Simulation summary

Task: estimate the r²SCAN+D3(BJ) result for VHfSe3Te [Pm].
Answer: density 6.805 g/cm³, avg. NN distance r_NN 2.588 angstrom, a-axis length 6.336 angstrom, length of lattice vector b 3.598 angstrom, c-axis lattice parameter 6.359 angstrom and angle between the a and c axes of the conventional cell 90.50 degrees

Task: estimate the r²SCAN result for Zr4Nb5 [P-3m1].
Answer: density 7.615 g/cm³, avg. NN distance r_NN 2.644 angstrom, a-axis length 5.046 angstrom, c-axis lattice parameter 8.203 angstrom and avg. NN distance at the Zr site (8 neighbors) 2.997 angstrom

Q: What does r²SCAN give for Ta3TiC2Ge2 [P3m1]?
A: The density is 11.32 g/cm³, the avg. NN distance r_NN is 2.309 angstrom, the a-axis length is 3.194 angstrom, the c-axis lattice parameter is 12.61 angstrom and the avg. NN distance at the Ta site (3 neighbors) is 2.191 angstrom.

Task: estimate the r²SCAN+D3(BJ) result for Cu2Te (cuprous telluride) [Cmcm].
Answer: density 7.367 g/cm³, avg. NN distance r_NN 2.502 angstrom, a-axis length 4.079 angstrom, length of lattice vector b 14.21 angstrom, c-axis lattice parameter 3.962 angstrom and min. NN distance for Cu 2.436 angstrom
When Cu2Te (phase not stated) is measured, the density is 7.27 g/cm³.

Q: What does r²SCAN+rVV10 give for Ga2Bi2S5 [P-3m1]?
A: The density is 5.935 g/cm³, the avg. NN distance r_NN is 2.668 angstrom, the a-axis length is 3.896 angstrom, the c-axis lattice parameter is 15.28 angstrom and the mean radius of the first coordination shell around the sulfur site is 2.743 angstrom.

Task: estimate the HSE result for La4PtO8 [Cmmm].
Answer: density 7.799 g/cm³, avg. NN distance r_NN 2.126 angstrom, a-axis length 5.508 angstrom, length of lattice vector b 12.62 angstrom, c-axis lattice parameter 5.385 angstrom and avg. NN distance at the Pt site (6 neighbors) 1.990 angstrom

Q: What does HSE06+D3 give for SnF4 (tin tetrafluoride) [C2/c]?
A: The density is 5.760 g/cm³, the length of lattice vector b is 4.893 angstrom, the c-axis lattice parameter is 6.901 angstrom and the angle between the a and c axes of the conventional cell is 94.07 degrees.
As measured, SnF4 (tetragonal, I4/mmm) has a density of 4.78 g/cm³.

Q: What does r²SCAN give for CaSr3Pd [I4mm]?
A: The density is 3.091 g/cm³, the avg. NN distance r_NN is 2.942 angstrom, the a-axis length is 6.047 angstrom, the c-axis lattice parameter is 12.03 angstrom and the mean radius of the first coordination shell around the calcium site is 2.826 angstrom.

Q: What does r²SCAN give for Ir5Ni3 [Cmmm]?
A: The density is 18.12 g/cm³, the avg. NN distance r_NN is 2.609 angstrom, the a-axis length is 7.319 angstrom, the length of lattice vector b is 7.568 angstrom, the c-axis lattice parameter is 3.763 angstrom and the avg. NN distance at the Ir site (12 neighbors) is 2.643 angstrom.

Q: What does r²SCAN+rVV10 give for PbH2S2 [P-3m1]?
A: The density is 4.374 g/cm³, the avg. NN distance r_NN is 1.675 angstrom, the a-axis length is 4.614 angstrom, the c-axis lattice parameter is 5.630 angstrom and the avg. NN distance at the Pb site (6 neighbors) is 2.985 angstrom.

Q: What does r²SCAN give for SrRu2Sn2 [I4/mmm]?
A: The density is 7.634 g/cm³, the avg. NN distance r_NN is 2.785 angstrom, the a-axis length is 4.595 angstrom, the c-axis lattice parameter is 10.86 angstrom and the avg. NN distance at the Sn site (4 neighbors) is 2.592 angstrom.

Q: What does r²SCAN give for cubic CsHgCl3 [Pm-3m]?
A: The density is 4.823 g/cm³, the avg. NN distance r_NN is 2.886 angstrom, the a-axis length is 5.330 angstrom and the avg. NN distance at the Hg site (6 neighbors) is 2.665 angstrom.
Experimentally, it has a = 5.44 Å (perovskite).

Task: estimate the r²SCAN result for Ca3LaSe4 [Cmmm].
Answer: density 4.461 g/cm³, avg. NN distance r_NN 2.972 angstrom, a-axis length 8.478 angstrom, length of lattice vector b 11.98 angstrom, c-axis lattice parameter 4.215 angstrom and avg. NN distance at the Ca site (6 neighbors) 2.978 angstrom

Q: What does GGA-PBEsol give for Fe6CoMn2Ni3 [P4mm] (remark: doubtful)?
A: The density is 8.882 g/cm³, the avg. NN distance r_NN is 2.450 angstrom, the a-axis length is 2.454 angstrom, the c-axis lattice parameter is 21.11 angstrom and the avg. NN distance at the Mn site (12 neighbors) is 2.453 angstrom.

Task: estimate the rev-vdW-DF2 result for CrTe2 (chromium ditelluride) [C2/m].
Answer: density 6.748 g/cm³, avg. NN distance r_NN 2.683 angstrom, a-axis length 6.565 angstrom, length of lattice vector b 3.795 angstrom, c-axis lattice parameter 6.069 angstrom and angle between the a and c axes of the conventional cell 90.17 degrees

Task: estimate the r²SCAN result for Ti6IrGa2 [P-62m].
Answer: density 6.964 g/cm³, avg. NN distance r_NN 2.652 angstrom, a-axis length 7.430 angstrom, c-axis lattice parameter 3.087 angstrom and avg. NN distance at the Ir site (6 neighbors) 2.534 angstrom

Task: estimate the r²SCAN result for B2 LuZn [Pm-3m] (-1.6% biaxial strain in the (001) plane).
Answer: density 9.747 g/cm³, avg. NN distance r_NN 2.986 angstrom, distance from zinc to the closest atom in its first coordination shell 2.986 angstrom, d_max from Zn to its first coordination shell 2.986 angstrom and out-of-plane strain normal to (001) 1.496 %

Task: estimate the r²SCAN result for TiZrNbN2 [R3m].
Answer: density 6.810 g/cm³, avg. NN distance r_NN 2.181 angstrom, a-axis length 3.116 angstrom, c-axis lattice parameter 22.61 angstrom and avg. NN distance at the Ti site (3 neighbors) 2.131 angstrom

Q: What does r²SCAN+D3(BJ) give for TiMo2S8 [P-3m1]?
A: The density is 3.186 g/cm³, the avg. NN distance r_NN is 2.189 angstrom, the a-axis length is 7.052 angstrom, the c-axis lattice parameter is 6.004 angstrom and the avg. NN distance at the Ti site (6 neighbors) is 2.397 angstrom.

Task: estimate the r²SCAN result for SrHfSe3 (strontium hafnium selenide) [Cmcm].
Answer: density 6.224 g/cm³, avg. NN distance r_NN 2.738 angstrom, a-axis length 10.15 angstrom, length of lattice vector b 10.20 angstrom, c-axis lattice parameter 10.37 angstrom and avg. NN distance at the Se site (2 neighbors) 2.641 angstrom

Q: What does r²SCAN give for MoFeIrGe [F-43m] (remark: not the ground state)?
A: The density is 12.46 g/cm³, the avg. NN distance r_NN is 2.622 angstrom, the a-axis length is 6.056 angstrom and the avg. NN distance at the Fe site (8 neighbors) is 2.622 angstrom.

Q: What does r²SCAN give for PtB2SiO6 [R-3]?
A: The density is 6.322 g/cm³, the avg. NN distance r_NN is 1.509 angstrom, the a-axis length is 4.590 angstrom, the c-axis lattice parameter is 14.72 angstrom and the avg. NN distance at the Pt site (6 neighbors) is 2.288 angstrom.

Q: What does GGA-PBEsol give for HfTiIr2Co2Ga2 [P-4m2]?
A: The density is 13.01 g/cm³, the avg. NN distance r_NN is 2.602 angstrom, the a-axis length is 4.265 angstrom, the c-axis lattice parameter is 6.089 angstrom and the avg. NN distance at the Ti site (8 neighbors) is 2.584 angstrom.

Q: What does r²SCAN give for HfAlCN [P3m1]?
A: The density is 8.690 g/cm³, the avg. NN distance r_NN is 2.168 angstrom, the a-axis length is 3.078 angstrom, the c-axis lattice parameter is 10.78 angstrom and the avg. NN distance at the Al site (6 neighbors) is 2.172 angstrom.